* densified form of amorphous SiO2, reaction Si-O + NH3 → Si-NH2 + H-O of one molecule with one Si-O bond, at the bond with the most stable TS found: PBE0-D3(BJ) on r²SCAN+rVV10 geometries (remark: barely checked against measurements; the glass is a bond-switching model; probably about 0.2 eV too low, to judge by coupled cluster on molecules) barrier height from the molecule's lowest-energy configuration adjacent to the bond 0.87 eV